According to r²SCAN, CsBaPuO₄ (cesium barium plutonium oxide) in I4mm has a volume per atom of 20 A^3/atom.